Computed values

YCu4Al8 (space group No. 139) ((001) biaxial strain, ε = +3%) was studied in DFT-PBE, where its near-Fermi-level density of states (DOS, window half-width ≈ 0.4 eV) equals 0.289 states/eV per atom.